Relaxed structures from a DFT study of these cases:
- the reaction Sc* + CH3OH(g) → Sc(OCH3)* + H* (on O) at a top Sc atom (originally bonded to 5 O) on bare bixbyite Sc2O3(111)
- a top Sc atom (originally bonded to 5 O) carrying 1 OCH3 (the surface has 1 H on its O atoms) on bare bixbyite Sc2O3(111)

They can include metastable forms and reference structures, such as a clean host or a free molecule. Learned potentials proposed many of the starting structures, and made any amorphous part.

A slab (CH4O73Sc48), relaxed in r2SCAN+rVV10 with the first 34 atoms held:
126
Lattice="13.8763 0 0 6.9381 12.0172 0 0 0 27.5" pbc="T T F"
O 6.898 2.085 6
O 8.621 4.931 6
O 5.295 5.001 6
O 10.243 1.831 6.31
O 3.403 2.231 6.31
O 7.169 7.955 6.31
O 14.059 1.939 6.417
O 8.526 10.889 6.417
O 19.044 11.206 6.417
O 15.714 4.765 6.463
O 10.146 8.044 6.463
O 15.769 11.226 6.463
Sc 6.938 4.006 6.726
Sc 1.949 0.896 6.787
Sc 12.126 1.24 6.786
Sc 6.74 9.881 6.786
Sc 5.207 1.409 6.898
Sc 10.053 3.804 6.898
Sc 5.555 6.804 6.898
Sc 8.414 1.132 7.011
Sc 13.979 3.92 7.026
Sc 3.711 4.165 7.011
Sc 8.689 6.721 7.011
Sc 10.282 9.968 7.026
Sc 17.368 10.146 7.026
O 13.538 6.071 7.293
Sc 15.597 6.64 7.262
Sc 11.828 7.207 7.261
O 15.726 8.689 7.293
O 12.365 9.275 7.293
Sc 14.204 10.188 7.261
O 12.027 3.328 7.557
O 18.856 8.752 7.557
O 10.745 11.954 7.557
O 6.603 0.082 7.739
O 10.505 5.676 7.737
O 3.707 6.262 7.731
O 5.374 3.08 7.997
O 8.526 3.104 8.002
O 6.921 5.825 7.999
O 12.205 0.866 8.796
O 1.584 0.997 8.782
O 7.016 10.148 8.788
O 14.214 3.935 9.034
O 10.171 9.759 9.037
O 17.241 10.345 9.044
O 8.822 0.709 9.225
O 3.159 4.022 9.187
O 8.842 7.278 9.199
O 15.416 6.775 9.278
O 12.03 7.298 9.276
O 14.177 9.962 9.281
Sc 12.382 2.888 9.565
Sc 13.548 5.871 9.595
Sc 15.892 8.811 9.597
Sc 19.056 9.3 9.576
Sc 12.18 9.361 9.601
Sc 10.185 11.86 9.557
Sc 6.938 0.003 9.778
Sc 3.475 6.004 9.763
Sc 10.404 6.006 9.782
Sc 20.793 12.009 9.807
Sc 8.635 2.649 9.967
Sc 1.766 2.733 9.981
Sc 4.928 3.216 9.957
Sc 7.263 6.15 9.96
Sc 8.427 9.123 10.005
Sc 10.64 0.135 10.06
O 6.633 2.052 10.291
O 8.776 4.719 10.291
O 5.401 5.246 10.287
O 11.967 4.736 10.366
O 17.655 7.992 10.367
O 11.991 11.295 10.369
O 3.577 1.675 10.518
O 6.599 8.09 10.525
O 10.637 2.241 10.553
O 13.824 1.886 10.749
O 19.234 11.013 10.799
O 8.601 11.15 10.778
O 13.881 6.207 11.556
O 12.283 8.904 11.566
O 15.477 8.977 11.581
O 17.104 5.747 11.817
O 10.304 6.342 11.827
O 14.203 11.939 11.834
O 1.966 3.28 11.988
O 8.784 8.687 12.006
O 10.085 0.02 12.089
Sc 6.601 1.843 12.307
O 8.435 2.75 12.278
O 5.091 3.336 12.274
Sc 8.976 4.814 12.308
Sc 5.233 5.381 12.302
O 7.269 5.954 12.282
Sc 3.446 1.878 12.531
Sc 17.069 7.761 12.492
Sc 6.826 8.124 12.538
Sc 12.367 10.891 12.547
Sc 10.519 2.056 12.569
Sc 12.112 5.298 12.552
Sc 15.241 5.206 12.651
Sc 10.75 8.212 12.668
Sc 15.535 10.643 12.687
Sc 14.108 2.174 12.752
Sc 13.857 8.009 12.835
Sc 8.684 10.784 12.78
O 12.332 1.249 13.037
Sc 18.901 11.256 12.997
O 1.78 0.823 13.139
O 5.037 0.797 13.098
O 10.655 3.985 13.114
O 5.077 7.269 13.081
O 6.776 10.087 13.15
O 13.648 4.087 13.254
O 10.566 10.183 13.26
O 17.302 9.655 13.426
O 15.5 7 13.549
O 12.188 7.09 13.566
O 13.882 9.934 13.569
H 17.58 9.823 14.352
O 18.389 11.331 14.923
H 12.3 0.993 15.785
C 19.028 11.95 15.998
H 19.988 11.467 16.234
H 18.408 11.909 16.903

A slab (CH4O73Sc48), relaxed in r2SCAN+rVV10 with the first 34 atoms held:
126
Lattice="13.8763 0 0 6.9381 12.0172 0 0 0 27.5" pbc="T T F"
O 6.898 2.085 6
O 8.621 4.931 6
O 5.295 5.001 6
O 10.243 1.831 6.31
O 3.403 2.231 6.31
O 7.169 7.955 6.31
O 14.059 1.939 6.417
O 8.526 10.889 6.417
O 19.044 11.206 6.417
O 15.714 4.765 6.463
O 10.146 8.044 6.463
O 15.769 11.226 6.463
Sc 6.938 4.006 6.726
Sc 1.949 0.896 6.787
Sc 12.126 1.24 6.786
Sc 6.74 9.881 6.786
Sc 5.207 1.409 6.898
Sc 10.053 3.804 6.898
Sc 5.555 6.804 6.898
Sc 8.414 1.132 7.011
Sc 13.979 3.92 7.026
Sc 3.711 4.165 7.011
Sc 8.689 6.721 7.011
Sc 10.282 9.968 7.026
Sc 17.368 10.146 7.026
O 13.538 6.071 7.293
Sc 15.597 6.64 7.262
Sc 11.828 7.207 7.261
O 15.726 8.689 7.293
O 12.365 9.275 7.293
Sc 14.204 10.188 7.261
O 12.027 3.328 7.557
O 18.856 8.752 7.557
O 10.745 11.954 7.557
O 6.602 0.081 7.738
O 10.505 5.676 7.738
O 3.707 6.264 7.73
O 5.375 3.08 7.997
O 8.526 3.105 8.002
O 6.921 5.826 7.999
O 12.205 0.866 8.797
O 1.586 0.994 8.781
O 7.014 10.148 8.79
O 14.214 3.937 9.033
O 10.169 9.76 9.038
O 17.243 10.345 9.044
O 8.821 0.709 9.225
O 3.161 4.022 9.183
O 8.841 7.28 9.2
O 15.417 6.774 9.278
O 12.03 7.299 9.276
O 14.177 9.962 9.28
Sc 12.378 2.888 9.568
Sc 13.548 5.871 9.595
Sc 15.893 8.81 9.594
Sc 19.055 9.3 9.575
Sc 12.18 9.36 9.601
Sc 10.184 11.858 9.557
Sc 6.936 0.005 9.776
Sc 3.477 6.003 9.761
Sc 10.403 6.007 9.782
Sc 20.794 12.011 9.806
Sc 8.637 2.649 9.969
Sc 1.768 2.733 9.975
Sc 4.93 3.215 9.956
Sc 7.262 6.151 9.96
Sc 8.424 9.124 10.007
Sc 10.639 0.139 10.062
O 6.632 2.051 10.291
O 8.775 4.721 10.29
O 5.402 5.244 10.287
O 11.967 4.737 10.367
O 17.656 7.991 10.366
O 11.99 11.294 10.369
O 3.578 1.675 10.516
O 6.597 8.091 10.527
O 10.632 2.24 10.558
O 13.832 1.89 10.738
O 19.236 11.014 10.807
O 8.598 11.148 10.781
O 13.88 6.207 11.556
O 12.281 8.904 11.566
O 15.476 8.973 11.577
O 17.104 5.743 11.815
O 10.303 6.345 11.827
O 14.202 11.939 11.83
O 1.968 3.28 11.984
O 8.777 8.69 12.013
O 10.088 0.01 12.083
Sc 6.602 1.842 12.309
O 8.431 2.755 12.275
O 5.09 3.334 12.274
Sc 8.977 4.814 12.308
Sc 5.233 5.377 12.301
O 7.268 5.955 12.283
Sc 3.447 1.877 12.528
Sc 17.068 7.754 12.488
Sc 6.822 8.12 12.54
Sc 12.367 10.89 12.547
Sc 10.506 2.051 12.589
Sc 15.24 5.205 12.648
Sc 12.111 5.297 12.551
Sc 14.113 2.177 12.742
Sc 10.748 8.211 12.669
Sc 15.534 10.644 12.674
Sc 13.856 8.007 12.835
Sc 8.682 10.783 12.784
O 12.34 1.251 12.989
Sc 18.916 11.266 12.985
O 1.781 0.822 13.133
O 5.037 0.795 13.098
O 10.654 3.986 13.114
O 5.075 7.263 13.082
O 6.763 10.085 13.171
O 13.648 4.087 13.253
O 10.563 10.184 13.259
O 17.305 9.642 13.42
O 15.5 6.997 13.548
O 12.186 7.09 13.566
O 13.884 9.933 13.566
H 17.521 9.848 14.349
H 9.433 0.481 14.787
O 18.221 11.531 14.87
H 10.86 1.53 15.084
C 10.443 0.516 15.279
H 10.232 0.486 16.357

A slab (CH4O73Sc48), relaxed in r2SCAN+rVV10 with the first 34 atoms held:
126
Lattice="13.8763 0 0 6.9381 12.0172 0 0 0 27.5" pbc="T T F"
O 6.898 2.085 6
O 8.621 4.931 6
O 5.295 5.001 6
O 10.243 1.831 6.31
O 3.403 2.231 6.31
O 7.169 7.955 6.31
O 14.059 1.939 6.417
O 8.526 10.889 6.417
O 19.044 11.206 6.417
O 15.714 4.765 6.463
O 10.146 8.044 6.463
O 15.769 11.226 6.463
Sc 6.938 4.006 6.726
Sc 1.949 0.896 6.787
Sc 12.126 1.24 6.786
Sc 6.74 9.881 6.786
Sc 5.207 1.409 6.898
Sc 10.053 3.804 6.898
Sc 5.555 6.804 6.898
Sc 8.414 1.132 7.011
Sc 13.979 3.92 7.026
Sc 3.711 4.165 7.011
Sc 8.689 6.721 7.011
Sc 10.282 9.968 7.026
Sc 17.368 10.146 7.026
O 13.538 6.071 7.293
Sc 15.597 6.64 7.262
Sc 11.828 7.207 7.261
O 15.726 8.689 7.293
O 12.365 9.275 7.293
Sc 14.204 10.188 7.261
O 12.027 3.328 7.557
O 18.856 8.752 7.557
O 10.745 11.954 7.557
O 6.603 0.082 7.739
O 10.505 5.676 7.737
O 3.707 6.262 7.731
O 5.374 3.08 7.997
O 8.526 3.104 8.002
O 6.921 5.825 7.999
O 12.205 0.866 8.796
O 1.584 0.997 8.782
O 7.016 10.148 8.788
O 14.214 3.935 9.034
O 10.171 9.759 9.037
O 17.241 10.345 9.043
O 8.822 0.709 9.225
O 3.159 4.022 9.187
O 8.842 7.278 9.199
O 15.417 6.774 9.278
O 12.03 7.298 9.276
O 14.177 9.961 9.28
Sc 12.382 2.888 9.565
Sc 13.548 5.871 9.595
Sc 15.893 8.811 9.597
Sc 19.056 9.3 9.576
Sc 12.18 9.361 9.601
Sc 10.185 11.86 9.557
Sc 6.937 0.003 9.778
Sc 3.475 6.004 9.763
Sc 10.404 6.006 9.782
Sc 20.793 12.008 9.807
Sc 8.635 2.648 9.967
Sc 1.766 2.733 9.98
Sc 4.928 3.216 9.957
Sc 7.263 6.15 9.96
Sc 8.426 9.123 10.005
Sc 10.64 0.135 10.059
O 6.633 2.052 10.291
O 8.776 4.719 10.291
O 5.402 5.246 10.287
O 11.968 4.736 10.366
O 17.655 7.992 10.367
O 11.991 11.295 10.369
O 3.577 1.675 10.519
O 6.599 8.09 10.525
O 10.637 2.241 10.553
O 13.824 1.886 10.749
O 19.234 11.013 10.8
O 8.6 11.149 10.778
O 13.881 6.207 11.556
O 12.283 8.905 11.566
O 15.477 8.978 11.58
O 17.104 5.746 11.817
O 10.304 6.342 11.828
O 14.203 11.939 11.834
O 1.966 3.279 11.988
O 8.784 8.687 12.006
O 10.084 0.02 12.088
Sc 6.601 1.843 12.308
O 8.435 2.75 12.278
O 5.091 3.336 12.274
Sc 8.977 4.814 12.308
Sc 5.233 5.38 12.302
O 7.269 5.954 12.282
Sc 3.446 1.878 12.532
Sc 17.069 7.76 12.491
Sc 6.826 8.125 12.538
Sc 12.368 10.891 12.548
Sc 10.519 2.057 12.569
Sc 12.112 5.298 12.552
Sc 15.241 5.206 12.65
Sc 10.75 8.212 12.668
Sc 15.536 10.644 12.687
Sc 14.108 2.174 12.752
Sc 13.857 8.008 12.836
Sc 8.684 10.784 12.78
O 12.333 1.249 13.036
Sc 18.9 11.257 12.999
O 1.78 0.823 13.139
O 5.037 0.797 13.098
O 10.655 3.985 13.114
O 5.077 7.268 13.081
O 6.775 10.087 13.15
O 13.648 4.087 13.254
O 10.566 10.183 13.26
O 17.302 9.654 13.427
O 15.501 7 13.549
O 12.188 7.09 13.566
O 13.882 9.934 13.569
H 17.574 9.821 14.354
O 18.374 11.346 14.921
H 12.278 1.026 15.756
C 18.98 11.995 15.997
H 19.921 11.505 16.288
H 18.325 11.994 16.878

A slab (CH4O73Sc48), relaxed in r2SCAN+rVV10 with the first 34 atoms held:
126
Lattice="13.8763 0 0 6.9381 12.0172 0 0 0 27.5" pbc="T T F"
O 6.898 2.085 6
O 8.621 4.931 6
O 5.295 5.001 6
O 10.243 1.831 6.31
O 3.403 2.231 6.31
O 7.169 7.955 6.31
O 14.059 1.939 6.417
O 8.526 10.889 6.417
O 19.044 11.206 6.417
O 15.714 4.765 6.463
O 10.146 8.044 6.463
O 15.769 11.226 6.463
Sc 6.938 4.006 6.726
Sc 1.949 0.896 6.787
Sc 12.126 1.24 6.786
Sc 6.74 9.881 6.786
Sc 5.207 1.409 6.898
Sc 10.053 3.804 6.898
Sc 5.555 6.804 6.898
Sc 8.414 1.132 7.011
Sc 13.979 3.92 7.026
Sc 3.711 4.165 7.011
Sc 8.689 6.721 7.011
Sc 10.282 9.968 7.026
Sc 17.368 10.146 7.026
O 13.538 6.071 7.293
Sc 15.597 6.64 7.262
Sc 11.828 7.207 7.261
O 15.726 8.689 7.293
O 12.365 9.275 7.293
Sc 14.204 10.188 7.261
O 12.027 3.328 7.557
O 18.856 8.752 7.557
O 10.745 11.954 7.557
O 6.603 0.084 7.738
O 10.506 5.675 7.738
O 3.708 6.259 7.731
O 5.376 3.08 7.997
O 8.523 3.109 7.997
O 6.923 5.825 7.998
O 12.214 0.874 8.8
O 1.579 1 8.79
O 7.015 10.152 8.793
O 14.213 3.925 9.038
O 10.17 9.76 9.039
O 17.243 10.348 9.045
O 8.827 0.719 9.211
O 3.159 4.015 9.188
O 8.843 7.279 9.2
O 15.417 6.764 9.275
O 12.033 7.298 9.277
O 14.176 9.964 9.273
Sc 12.383 2.895 9.565
Sc 13.551 5.872 9.598
Sc 15.887 8.8 9.599
Sc 19.05 9.297 9.579
Sc 12.183 9.362 9.603
Sc 10.19 11.854 9.56
Sc 3.477 6.007 9.77
Sc 10.407 6.01 9.781
Sc 13.885 12.013 9.781
Sc 20.793 12.004 9.818
Sc 8.627 2.654 9.949
Sc 10.641 0.139 10.046
Sc 1.776 2.733 9.973
Sc 4.933 3.214 9.957
Sc 7.261 6.149 9.959
Sc 8.425 9.121 10.01
O 6.642 2.052 10.29
O 8.78 4.719 10.289
O 5.406 5.239 10.284
O 11.969 4.737 10.365
O 17.657 7.992 10.355
O 11.996 11.296 10.366
O 3.583 1.67 10.516
O 6.599 8.088 10.527
O 10.634 2.255 10.556
O 13.804 1.883 10.791
O 19.236 11.022 10.812
O 8.598 11.15 10.79
O 15.412 8.928 11.55
O 13.883 6.199 11.558
O 12.28 8.906 11.568
O 17.112 5.741 11.811
O 10.309 6.344 11.826
O 14.22 11.932 11.829
O 10.087 0.057 12.049
O 1.987 3.279 11.986
O 8.785 8.688 12.011
Sc 6.612 1.82 12.306
O 8.441 2.751 12.285
O 5.098 3.319 12.272
Sc 8.986 4.832 12.303
Sc 5.225 5.372 12.302
O 7.276 5.944 12.274
Sc 3.477 1.865 12.529
Sc 10.426 2.068 12.546
Sc 17.09 7.815 12.515
Sc 6.828 8.097 12.545
Sc 12.127 5.298 12.559
Sc 12.396 10.878 12.552
Sc 14.199 2.222 12.742
Sc 15.266 5.237 12.652
Sc 10.753 8.215 12.673
Sc 15.6 10.595 12.677
Sc 13.867 8.011 12.833
Sc 8.678 10.772 12.789
Sc 18.782 11.034 12.979
O 1.8 0.828 13.149
O 5.055 0.784 13.105
O 10.661 3.979 13.106
O 5.096 7.236 13.09
O 12.356 1.316 13.18
O 17.363 9.684 13.217
O 6.758 10.051 13.177
O 13.681 4.1 13.271
O 10.566 10.188 13.259
O 15.509 7.011 13.556
O 12.185 7.084 13.566
O 13.908 9.927 13.567
H 12.161 1.038 14.127
O 18.327 11.849 14.802
H 17.428 10.321 15.866
C 18.046 11.216 16.02
H 18.966 10.9 16.53
H 17.508 11.89 16.697

A slab (CH4O73Sc48), relaxed in r2SCAN+rVV10 with the first 34 atoms held:
126
Lattice="13.8763 0 0 6.9381 12.0172 0 0 0 27.5" pbc="T T F"
O 6.898 2.085 6
O 8.621 4.931 6
O 5.295 5.001 6
O 10.243 1.831 6.31
O 3.403 2.231 6.31
O 7.169 7.955 6.31
O 14.059 1.939 6.417
O 8.526 10.889 6.417
O 19.044 11.206 6.417
O 15.714 4.765 6.463
O 10.146 8.044 6.463
O 15.769 11.226 6.463
Sc 6.938 4.006 6.726
Sc 1.949 0.896 6.787
Sc 12.126 1.24 6.786
Sc 6.74 9.881 6.786
Sc 5.207 1.409 6.898
Sc 10.053 3.804 6.898
Sc 5.555 6.804 6.898
Sc 8.414 1.132 7.011
Sc 13.979 3.92 7.026
Sc 3.711 4.165 7.011
Sc 8.689 6.721 7.011
Sc 10.282 9.968 7.026
Sc 17.368 10.146 7.026
O 13.538 6.071 7.293
Sc 15.597 6.64 7.262
Sc 11.828 7.207 7.261
O 15.726 8.689 7.293
O 12.365 9.275 7.293
Sc 14.204 10.188 7.261
O 12.027 3.328 7.557
O 18.856 8.752 7.557
O 10.745 11.954 7.557
O 6.593 0.075 7.733
O 10.506 5.678 7.741
O 3.709 6.259 7.742
O 5.365 3.083 8.002
O 8.524 3.113 7.997
O 6.918 5.827 7.999
O 12.235 0.873 8.779
O 1.591 1.014 8.785
O 7.033 10.137 8.776
O 14.203 3.93 9.046
O 10.172 9.76 9.037
O 17.255 10.33 9.033
O 8.805 0.716 9.185
O 3.148 4.026 9.207
O 8.844 7.279 9.2
O 15.414 6.796 9.294
O 12.034 7.299 9.281
O 14.173 9.96 9.288
Sc 19.064 9.271 9.546
Sc 12.347 2.886 9.591
Sc 13.555 5.871 9.61
Sc 12.184 9.36 9.6
Sc 10.195 11.864 9.559
Sc 15.887 8.844 9.673
Sc 0.015 0.004 9.76
Sc 6.932 0.004 9.776
Sc 10.408 6.009 9.783
Sc 17.338 6.011 9.773
Sc 10.625 0.157 9.962
Sc 1.753 2.748 10.005
Sc 8.636 2.654 9.975
Sc 4.924 3.213 9.967
Sc 7.264 6.139 9.955
Sc 8.433 9.12 10
O 6.612 2.039 10.296
O 8.784 4.733 10.272
O 5.393 5.247 10.299
O 11.967 4.74 10.381
O 17.666 8.001 10.386
O 11.986 11.294 10.366
O 3.562 1.679 10.535
O 6.604 8.081 10.522
O 10.608 2.208 10.575
O 13.794 1.867 10.776
O 19.305 10.995 10.753
O 8.604 11.15 10.776
O 13.896 6.195 11.577
O 12.303 8.909 11.57
O 15.542 9.048 11.671
O 17.092 5.775 11.84
O 10.312 6.328 11.846
O 14.189 11.937 11.819
O 17.094 11.878 11.878
O 1.939 3.278 12.013
O 8.788 8.686 12.006
O 8.397 2.793 12.189
Sc 6.607 1.826 12.327
O 5.079 3.34 12.293
Sc 8.99 4.789 12.295
Sc 5.221 5.383 12.308
O 7.268 5.947 12.289
Sc 3.43 1.88 12.542
Sc 17.065 7.802 12.503
Sc 6.847 8.087 12.526
Sc 12.372 10.89 12.55
Sc 12.102 5.266 12.566
Sc 10.335 1.907 12.707
Sc 15.235 5.211 12.684
Sc 10.772 8.199 12.669
Sc 18.927 11.185 12.722
Sc 14.049 2.14 12.772
Sc 13.888 8.056 12.842
Sc 8.687 10.774 12.775
Sc 15.547 10.858 12.871
O 1.747 0.814 13.145
O 5.02 0.793 13.103
O 12.271 1.103 13.135
O 10.645 3.897 13.096
O 5.077 7.293 13.097
O 6.748 10.067 13.165
O 13.636 4.063 13.281
O 10.56 10.177 13.259
O 15.519 7.029 13.581
O 12.207 7.086 13.563
O 17.441 9.794 13.575
O 13.867 9.962 13.607
O 9.112 0.637 14.051
H 8.866 0.829 14.959
C 17.666 9.572 14.974
H 18.556 8.956 15.119
H 16.807 9.059 15.418
H 17.799 10.528 15.496

A slab (CH4O73Sc48), relaxed in r2SCAN+rVV10 with the first 34 atoms held:
126
Lattice="13.8763 0 0 6.9381 12.0172 0 0 0 27.5" pbc="T T F"
O 6.898 2.085 6
O 8.621 4.931 6
O 5.295 5.001 6
O 10.243 1.831 6.31
O 3.403 2.231 6.31
O 7.169 7.955 6.31
O 14.059 1.939 6.417
O 8.526 10.889 6.417
O 19.044 11.206 6.417
O 15.714 4.765 6.463
O 10.146 8.044 6.463
O 15.769 11.226 6.463
Sc 6.938 4.006 6.726
Sc 1.949 0.896 6.787
Sc 12.126 1.24 6.786
Sc 6.74 9.881 6.786
Sc 5.207 1.409 6.898
Sc 10.053 3.804 6.898
Sc 5.555 6.804 6.898
Sc 8.414 1.132 7.011
Sc 13.979 3.92 7.026
Sc 3.711 4.165 7.011
Sc 8.689 6.721 7.011
Sc 10.282 9.968 7.026
Sc 17.368 10.146 7.026
O 13.538 6.071 7.293
Sc 15.597 6.64 7.262
Sc 11.828 7.207 7.261
O 15.726 8.689 7.293
O 12.365 9.275 7.293
Sc 14.204 10.188 7.261
O 12.027 3.328 7.557
O 18.856 8.752 7.557
O 10.745 11.954 7.557
O 6.605 0.083 7.748
O 10.513 5.67 7.732
O 3.704 6.263 7.733
O 5.37 3.078 7.999
O 8.527 3.103 8.008
O 6.914 5.82 7.993
O 12.195 0.867 8.792
O 1.579 1.024 8.776
O 6.992 10.169 8.775
O 14.211 3.931 9.037
O 10.178 9.771 9.031
O 17.256 10.337 9.046
O 8.817 0.71 9.23
O 3.146 4.021 9.191
O 8.845 7.264 9.173
O 15.413 6.783 9.281
O 12.04 7.292 9.28
O 14.171 9.954 9.299
Sc 12.378 2.9 9.561
Sc 13.548 5.875 9.598
Sc 15.894 8.819 9.6
Sc 19.088 9.249 9.578
Sc 10.193 11.864 9.557
Sc 12.16 9.338 9.676
Sc 0.008 0.014 9.764
Sc 3.466 6.002 9.759
Sc 10.403 6.011 9.783
Sc 13.864 12.012 9.787
Sc 10.621 0.141 10.017
Sc 1.762 2.745 9.997
Sc 8.629 2.666 9.978
Sc 4.925 3.219 9.956
Sc 7.256 6.152 9.968
Sc 8.419 9.122 9.953
O 6.635 2.056 10.302
O 8.803 4.713 10.313
O 5.374 5.243 10.262
O 11.978 4.734 10.365
O 17.659 7.989 10.371
O 11.984 11.297 10.394
O 3.571 1.684 10.523
O 6.631 8.075 10.545
O 10.639 2.231 10.558
O 13.794 1.881 10.776
O 19.251 11.015 10.794
O 8.587 11.207 10.751
O 13.887 6.213 11.57
O 12.239 8.899 11.635
O 15.534 9.006 11.604
O 17.1 5.778 11.83
O 10.328 6.337 11.816
O 14.207 11.935 11.846
O 8.843 8.795 11.853
O 1.955 3.291 12
O 17.051 11.995 12.069
O 7.232 5.881 12.177
Sc 6.597 1.845 12.315
O 8.455 2.73 12.31
O 5.087 3.345 12.279
Sc 9 4.863 12.348
Sc 5.237 5.397 12.283
Sc 3.447 1.886 12.535
Sc 17.111 7.768 12.486
Sc 10.51 2.053 12.554
Sc 12.12 5.307 12.551
Sc 12.33 10.853 12.575
Sc 15.244 5.226 12.674
Sc 7.066 8.012 12.695
Sc 15.519 10.655 12.687
Sc 14.097 2.162 12.767
Sc 13.803 8.012 12.845
Sc 8.695 10.788 12.751
Sc 18.972 11.178 12.77
Sc 10.564 8.141 12.885
O 1.772 0.836 13.141
O 5.031 0.796 13.097
O 10.683 3.96 13.104
O 5.132 7.303 13.081
O 12.315 1.121 13.154
O 6.779 10.072 13.175
O 13.653 4.077 13.268
O 10.536 10.194 13.32
O 15.527 7.041 13.556
O 12.191 7.056 13.607
O 17.412 9.799 13.575
O 13.893 9.934 13.599
O 8.753 7.477 14.019
H 8.727 7.325 14.967
C 17.607 9.481 14.963
H 18.499 8.862 15.081
H 16.741 8.934 15.349
H 17.728 10.396 15.556

A slab (CH4O73Sc48), relaxed in r2SCAN+rVV10 with the first 34 atoms held:
126
Lattice="13.8763 0 0 6.9381 12.0172 0 0 0 27.5" pbc="T T F"
O 6.898 2.085 6
O 8.621 4.931 6
O 5.295 5.001 6
O 10.243 1.831 6.31
O 3.403 2.231 6.31
O 7.169 7.955 6.31
O 14.059 1.939 6.417
O 8.526 10.889 6.417
O 19.044 11.206 6.417
O 15.714 4.765 6.463
O 10.146 8.044 6.463
O 15.769 11.226 6.463
Sc 6.938 4.006 6.726
Sc 1.949 0.896 6.787
Sc 12.126 1.24 6.786
Sc 6.74 9.881 6.786
Sc 5.207 1.409 6.898
Sc 10.053 3.804 6.898
Sc 5.555 6.804 6.898
Sc 8.414 1.132 7.011
Sc 13.979 3.92 7.026
Sc 3.711 4.165 7.011
Sc 8.689 6.721 7.011
Sc 10.282 9.968 7.026
Sc 17.368 10.146 7.026
O 13.538 6.071 7.293
Sc 15.597 6.64 7.262
Sc 11.828 7.207 7.261
O 15.726 8.689 7.293
O 12.365 9.275 7.293
Sc 14.204 10.188 7.261
O 12.027 3.328 7.557
O 18.856 8.752 7.557
O 10.745 11.954 7.557
O 6.605 0.085 7.746
O 10.511 5.672 7.73
O 3.706 6.261 7.74
O 5.369 3.079 7.999
O 8.523 3.107 8.002
O 6.916 5.818 7.988
O 12.207 0.863 8.792
O 1.577 1.02 8.779
O 6.996 10.162 8.787
O 14.211 3.93 9.039
O 10.173 9.771 9.035
O 17.261 10.341 9.051
O 8.822 0.717 9.209
O 3.145 4.02 9.198
O 8.841 7.268 9.177
O 15.413 6.777 9.28
O 12.04 7.293 9.278
O 14.171 9.957 9.291
Sc 12.381 2.907 9.559
Sc 13.551 5.876 9.6
Sc 15.89 8.807 9.611
Sc 19.076 9.243 9.59
Sc 10.2 11.867 9.551
Sc 12.164 9.339 9.671
Sc 0.007 0.014 9.774
Sc 10.406 6.016 9.778
Sc 17.338 6.009 9.778
Sc 13.871 12.008 9.79
Sc 7.253 6.135 9.95
Sc 10.617 0.16 9.985
Sc 1.762 2.745 10.005
Sc 8.626 2.667 9.968
Sc 4.922 3.215 9.955
Sc 8.416 9.121 9.962
O 6.636 2.054 10.298
O 8.803 4.715 10.296
O 5.375 5.238 10.267
O 11.975 4.74 10.365
O 17.661 7.995 10.38
O 11.989 11.298 10.384
O 3.569 1.681 10.528
O 10.639 2.256 10.531
O 6.637 8.054 10.562
O 13.787 1.877 10.784
O 19.269 10.995 10.824
O 8.598 11.213 10.763
O 13.885 6.205 11.57
O 12.219 8.899 11.63
O 15.452 8.944 11.579
O 17.108 5.778 11.843
O 10.313 6.356 11.807
O 14.214 11.931 11.842
O 8.797 8.835 11.893
O 10.072 0.055 12.008
O 1.951 3.279 12.008
O 7.238 5.853 12.181
Sc 6.608 1.827 12.311
O 8.456 2.745 12.294
O 5.083 3.333 12.281
Sc 9.01 4.843 12.328
Sc 5.199 5.381 12.286
Sc 3.453 1.894 12.539
Sc 10.516 2.077 12.538
Sc 12.128 5.313 12.549
Sc 17.13 7.859 12.569
Sc 12.379 10.858 12.561
Sc 15.256 5.236 12.675
Sc 7.09 7.859 12.674
Sc 15.578 10.597 12.686
Sc 8.786 10.814 12.741
Sc 18.758 11.179 12.747
Sc 14.075 2.157 12.776
Sc 13.823 8.012 12.84
Sc 10.587 8.141 12.874
O 5.032 0.79 13.092
O 10.681 3.981 13.105
O 5.18 7.277 13.105
O 1.768 0.829 13.166
O 12.271 1.13 13.172
O 13.648 4.074 13.262
O 17.405 9.802 13.306
O 10.559 10.209 13.32
O 6.788 10.091 13.404
O 15.521 7.035 13.563
O 12.179 7.059 13.602
O 13.902 9.926 13.583
O 8.748 7.509 14.043
C 6.598 10.1 14.832
H 8.747 7.174 14.942
H 5.747 9.465 15.1
H 20.288 11.121 15.189
H 7.489 9.722 15.346
